crystal  symmetry  system  theory  result
Pt2Cu3  R-3m  -  r2SCAN  DOS within ~0.2 eV of EF 0.356 states/eV per atom
Ba2CuO3  Immm  +0.75% biaxial strain in the (001) plane  r2SCAN  DOS within ~0.2 eV of EF 0.114 states/eV per atom; energy relative to the unstrained structure 0.903 meV atom⁻¹; average in-plane stress (σxx + σyy)/2 (tensile > 0) 1.111 GPa